First-principles data

DFT (PBEsol) run on Au₁₂InSb₃ (Fmm2) finished: heat of formation = -0.01 eV per atom
DFT (PBEsol) run on Zn3S2Te (P3m1) finished: heat of formation = -0.62 eV per atom
DFT-LDA run on Ga₅PAs₄ (Imm2) (remark: doubtful: it includes the strain energy of another functional's geometry) finished: heat of formation = -0.32 eV per atom
r²SCAN+SOC run on CaAu₂Al (Pnma) (remark: doubtful: it includes the strain energy of another functional's geometry) finished: heat of formation = -0.76 eV per atom
TM run on SnGe3Se4S4 (P1) (remark: doubtful: it includes the strain energy of another functional's geometry) finished: heat of formation = -0.36 eV per atom
SCAN+rVV10 run on Na₂Cu₂ZrS₄ (C2/m) (remark: doubtful: it includes the strain energy of another functional's geometry) finished: heat of formation = -1.26 eV per atom
DFT-LDA run on Pb₆SnS₇ (R3̄) finished: heat of formation = -0.60 eV per atom
DFT (PBEsol) run on Cd2Hg2ZnS5 (Cm) finished: heat of formation = -0.49 eV per atom
DFT-LDA run on Rb₆TeSF₂ (Fm3̄m) finished: heat of formation = -1.78 eV per atom
HSE06 hybrid DFT run on TaCo₄Al₅ (P4/mmm) (remark: doubtful: it includes the strain energy of another functional's geometry) finished: heat of formation = -0.42 eV per atom
DFT (PBEsol) run on Ag₂CdSiS₄ (Pmn2₁) finished: heat of formation = -0.47 eV per atom
r²SCAN+SOC run on Ag3SF2 (Immm) (remark: doubtful: it includes the strain energy of another functional's geometry) finished: heat of formation = -0.85 eV per atom